a-In-Zn-O (cation ratio In:Zn = 1:5), O atom (bonded to 1 In and 3 Zn; 2.69 Å from the defect) at an O vacancy (charge 0; the missing O was bonded to 1 In and 3 Zn; nearest metals Zn at 1.6 Å, Zn at 2.1 Å, Zn at 2.3 Å, In at 2.6 Å and Zn at 3.3 Å) by LAK on r2SCAN geometries (remark: such values missed their lab check; a learned potential made the glass) → C_Q(¹⁷O) 3.00 MHz